First-principles data

Task: estimate the PBEsol result for Gd$_5$Pd$_2$Bi (#140).
Answer: Hubbard-I f-to-conduction-band excitation energy 7.8 eV